Simulation summary

| compound | system | functional | mean Bader charge of Hf [e] | mean Bader charge of O [e] |
|---|---|---|---|---|
| polar orthorhombic (Pca21) HfO2 | (101) film at -3% biaxial strain | r²SCAN+rVV10 | 2.72 | -1.36 |